Computed values

When Fr<sub>4</sub>RbHg<sub>3</sub>F<sub>12</sub> [Im-3m] is calculated with r2SCAN meta-GGA, the square root of the per-axis mean-square displacement (MSD) of Fr at 298 K is 0.156 Å, the square root of the per-axis mean-square displacement (MSD) of Rb at 298 K is 0.114 Å, the square root of the per-axis mean-square displacement (MSD) of Hg at 298 K is 0.107 Å and the square root of the per-axis mean-square displacement (MSD) of F at 298 K is 0.193 Å.

When Ba<sub>2</sub>Ti<sub>4</sub>O<sub>9</sub>F<sub>2</sub> [C2/m] is calculated with r2SCAN meta-GGA, the square root of the per-axis mean-square displacement (MSD) of Ba at 298 K is 0.083 Å, the square root of the per-axis mean-square displacement (MSD) of Ti at 298 K is 0.069 Å, the square root of the per-axis mean-square displacement (MSD) of O at 298 K is 0.080 Å and the square root of the per-axis mean-square displacement (MSD) of F at 298 K is 0.092 Å.

When YAlTe2 [Pm] is calculated with r2SCAN+rVV10, the square root of the per-axis mean-square displacement (MSD) of Y at 298 K is 0.087 Å, the square root of the per-axis mean-square displacement (MSD) of Al at 298 K is 0.110 Å and the square root of the per-axis mean-square displacement (MSD) of Te at 298 K is 0.088 Å.

We ran r2SCAN meta-GGA on CaCuSeF [P4/nmm] and found that its square root of the per-axis mean-square displacement (MSD) of Ca at 298 K is 0.094 Å, its square root of the per-axis mean-square displacement (MSD) of Cu at 298 K is 0.139 Å, its square root of the per-axis mean-square displacement (MSD) of Se at 298 K is 0.094 Å and its square root of the per-axis mean-square displacement (MSD) of F at 298 K is 0.096 Å.